HSE06 gives the (20-1) surface of Gd2SiO5 (space group C2/c) (ending in O over O, from the bulk band edges) a CBM depth below vacuum of 0.95 eV.
HSE06 predicts that a (201)-oriented monoclinic Hf1 O4 Zn2 surface (space group C2/m, No. 12) (O termination above Zn, from the bulk band edges) has a CBM depth below vacuum of 2.80 eV.
HSE06 predicts that the (101) surface of HfTi2Pt4Sb4 (space group I-42m) (ending in half a plane of Sb over Pt, from the bulk band edges) has a CBM depth below vacuum of 3.47 eV.
r2SCAN+rVV10 gives a (130)-oriented orthorhombic As1 Bi3 S6 surface (space group Cmc2$_1$, No. 36) (2 S termination above Bi, from the bulk band edges) a CBM depth below vacuum of 3.89 eV.
r2SCAN gives a (110)-oriented triclinic Al1 Ga7 O12 surface (space group P$\bar{1}$, No. 2) (Ga$_3$AlO$_8$ termination above 4 Ga, from the bulk band edges) a CBM depth below vacuum of 3.95 eV.
HSE06 gives a (10$\bar{1}$4)-oriented ilmenite-type manganese metastannate surface (O termination above 2 O, from the bulk band edges) a CBM depth below vacuum of 4.44 eV.
r2SCAN gives a (110)-oriented orthorhombic Cd1 Cl4 Na2 surface (space group Pbam, No. 55) (Na termination above Cl, from the bulk band edges) a CBM depth below vacuum of 2.70 eV.
HSE06 gives a (100)-oriented triclinic Bi1 Ca1 O6 Sr1 Y1 surface (space group P$\bar{1}$, No. 2) (O termination above O, O and Ca$_2$YBi, from the bulk band edges) a CBM depth below vacuum of 3.17 eV.
r2SCAN predicts that a (101)-oriented triclinic H4 Na2 O7 Te2 surface (space group P$\bar{1}$, No. 2) (TeO termination above O, from the bulk band edges) has a CBM depth below vacuum of 2.13 eV.
r2SCAN+U predicts that the (11-20) surface of Mn3WO6 (space group R-3) (ending in half a plane of Mn over 2 O, from the bulk band edges) has a CBM depth below vacuum of 2.41 eV.
r2SCAN gives a (103)-oriented tetragonal Cl2 Cu3 O4 Sr2 surface (space group I4/mmm, No. 139) (O$_2$Cl termination above Sr, from the bulk band edges) a CBM depth below vacuum of 4.50 eV.
r2SCAN predicts that the (101) surface of MgCuAs (space group P4/nmm) (ending in Mg over Cu, from the bulk band edges) has a CBM depth below vacuum of 2.70 eV.
HSE06 gives a (1110)-oriented tetragonal Be1 S5 Zn4 surface (space group I$\bar{4}$m2, No. 119) (Be1 S5 Zn4 termination above Be1 S5 Zn4, from the bulk band edges) a CBM depth below vacuum of 2.98 eV.
r2SCAN gives a (10$\bar{1}$0)-oriented trigonal Cs1 O8 P2 Sb1 surface (space group P$\bar{3}$, No. 147) (O (out of PO$_2$) termination above PO (out of PO$_2$) and O, from the bulk band edges) a CBM depth below vacuum of 4.31 eV.
r2SCAN predicts that a (100)-oriented cubic Cu7 La1 O12 surface (space group Im$\bar{3}$, No. 204) (2 O termination above 2 O and 4 Cu, from the bulk band edges) has a CBM depth below vacuum of 6.45 eV.
HSE06 predicts that the (010) surface of ZnBeTe2 (space group Pmn21) (ending in BeTe over BeTe, from the bulk band edges) has a CBM depth below vacuum of 2.96 eV.
HSE06 gives a (110)-oriented monoclinic Mg1 N2 V1 surface (space group P2/c, No. 13) (N termination above Mg, from the bulk band edges) a CBM depth below vacuum of 3.35 eV.
HSE06 gives a (110)-oriented tetragonal Cu2 O8 Sr5 surface (space group I4/mmm, No. 139) (a half-occupied layer of Sr termination above 4 O, from the bulk band edges) (remark: The ionisation energy lies outside the usual range, so it may be wrong) a CBM depth below vacuum of -0.49 eV.
r2SCAN+rVV10 gives a (100)-oriented surface of orthorhombic SrS$_3$ (strontium trisulfide) (space group Aea2, No. 41) (S termination above SrS, from the bulk band edges) a CBM depth below vacuum of 3.24 eV.
r2SCAN predicts that a (311)-oriented surface of cubic LiZnN (lithium zinc nitride) (space group F$\bar{4}$3m, No. 216) (a half-occupied layer of Li termination above N, from the bulk band edges) has a CBM depth below vacuum of 2.14 eV.
r2SCAN predicts that a (100)-oriented CuAu-I GaAlAs$_2$ surface (GaAs termination above AlAs, from the bulk band edges) has a CBM depth below vacuum of 3.94 eV.
HSE06 predicts that the (1-10) surface of Na2ZrGe2O7 (space group P-1) (ending in O over O, from the bulk band edges) has a CBM depth below vacuum of 1.56 eV.
HSE06 gives a (10$\bar{1}$0)-oriented hexagonal Ba12 Cl5 F19 surface (space group P$\bar{6}$2m, No. 189) (F termination above Ba, from the bulk band edges) a CBM depth below vacuum of -0.32 eV.
r2SCAN+U gives a (01$\bar{1}$2)-oriented rhombohedral Ca1 Mn1 O6 Sr3 surface (space group R$\bar{3}$c, No. 167) (a half-occupied layer of SrCa termination above O, from the bulk band edges) a CBM depth below vacuum of -0.24 eV.
HSE06 predicts that a (010)-oriented orthorhombic As1 La1 S3 surface (space group Pna2$_1$, No. 33) (S termination above 2 S, from the bulk band edges) has a CBM depth below vacuum of 2.99 eV.
r2SCAN+rVV10 predicts that a (0001)-oriented trigonal antimony triiodide surface (3 I termination above 2 Sb, from the bulk band edges) has a CBM depth below vacuum of 3.91 eV.
r2SCAN gives a (101)-oriented tetragonal Cu2 Fe1 Ge1 Se4 surface (space group I$\bar{4}$2m, No. 121) (a half-occupied layer of Ge termination above Se, from the bulk band edges) a CBM depth below vacuum of 4.88 eV.
r2SCAN predicts that a (001)-oriented surface of orthorhombic ZnSeO$_3$ (zinc selenite) (space group Pbca, No. 61) (O termination above Zn, from the bulk band edges) has a CBM depth below vacuum of 2.39 eV.
r2SCAN predicts that a (101)-oriented tetragonal Hf2 In1 Pt2 Sb1 surface (space group I$\bar{4}$2d, No. 122) (HfSb termination above Pt, from the bulk band edges) has a CBM depth below vacuum of 3.29 eV.
r2SCAN+rVV10 gives a (001)-oriented monoclinic Ag1 In1 Mg2 Se4 surface (space group Cm, No. 8) (Se termination above Mg, from the bulk band edges) a CBM depth below vacuum of 5.68 eV.
HSE06 gives the (010) surface of La3SbO3 (space group C2/m) (ending in La3SbO3 over La3SbO3, from the bulk band edges) a CBM depth below vacuum of 1.41 eV.
r2SCAN+rVV10 predicts that a (101)-oriented surface of monoclinic HfS$_3$ (hafnium trisulfide) (space group P2$_1$/m, No. 11) (S termination above S and HfS, from the bulk band edges) has a CBM depth below vacuum of 4.62 eV.